{"formula": "BrO3TeY", "sg": "Pnma", "xc": "r2SCAN", "electron occupation of the 4d subshell per yttrium atom": 1.2, "centroid of the occupied Y 4d PDOS (E_VBM = 0) [eV]": -2.55, "electron occupation of the 5s subshell per tellurium atom": 1.3, "centroid of the occupied Te 5s PDOS (E_VBM = 0) [eV]": -7.75, "electron occupation of the 5p subshell per tellurium atom": 1.9, "centroid of the occupied Te 5p PDOS (E_VBM = 0) [eV]": -3.89}
{"formula": "Cr2MgS8V2", "sg": "Imm2", "xc": "r2SCAN", "average Bader volume of Mg [Å3]": 6.1, "average Bader volume of Cr [Å3]": 9.7, "average Bader volume of V [Å3]": 9.1, "average Bader volume of S [Å3]": 25.1}
{"formula": "GdTl3", "sg": "Pm-3m", "xc": "r2SCAN", "net spin moment [μ_B/atom]": 0.0}
{"formula": "B6C3ScU2", "sg": "P6/mmm", "xc": "r2SCAN", "spectral reflectance R(λ) at 450 nm [%]": 46, "spectral reflectance R(λ) at 550 nm [%]": 48, "spectral reflectance R(λ) at 633 nm [%]": 48, "spectral reflectance R(λ) at 650 nm [%]": 48}
{"formula": "Ga3Mg4Ni2", "sg": "C2/m", "xc": "r2SCAN", "Ni 3d partial density of states at the Fermi level per eV per Ni atom": 0.36, "Ga 4s partial density of states at the Fermi level per eV per Ga atom": 0.041, "Ga 4p partial density of states at the Fermi level per eV per Ga atom": 0.39}
{"formula": "Li4NiO6Ru", "sg": "C2", "xc": "r2SCAN+U", "energy above hull (E_hull) [meV atom⁻¹]": 1, "volumetric mass density [g/cc]": 4.54}
{"formula": "Cu4IrY5", "sg": "P4/mmm", "xc": "r2SCAN", "free-carrier plasma frequency [eV]": 4.46, "r.m.s. Fermi speed [×10⁵ m/s]": 4.92, "interconnect figure of merit ρλ [×10⁻¹⁶ Ω m²]": 13.0, "ħω_p,min [eV]": 3.72, "ωp,max [eV]": 4.79, "resistivity–mean free path product along the best axis [×10⁻¹⁶ Ω m²]": 11.0}
{"formula": "AuO2Sr", "sg": "C2/m", "xc": "r2SCAN", "volume [Å3/atom]": 16}
{"formula": "Al2Cu8Ga", "sg": "C2/m", "xc": "r2SCAN", "average QTAIM charge of Cu [e]": -0.41, "average QTAIM charge of Ga [e]": 0.24, "average QTAIM charge of Al [e]": 1.52}
{"formula": "Tl2BiFeO6", "sg": "C2/c", "xc": "r2SCAN+U", "main component Vzz of the EFG tensor at Tl [×10²¹ V/m²]": 20.8, "quadrupole asymmetry parameter for thallium": 0.71, "main component Vzz of the EFG tensor at Bi [×10²¹ V/m²]": -36.7, "quadrupole asymmetry parameter for bismuth": 0.52, "abs(CQ) for Bi [MHz]": 375, "highest Bi NQR frequency [MHz]": 61.1}
{"formula": "K2MnCrCl6", "sg": "I4/m", "xc": "r2SCAN+U+rVV10", "valence-band separation Ev1 − Ev2 within the VBM spin channel [eV]": 0.85}
{"formula": "FeLi4O9P2", "sg": "C2/m", "xc": "r2SCAN+U", "Fe magnetic moment [μB]": 3.38}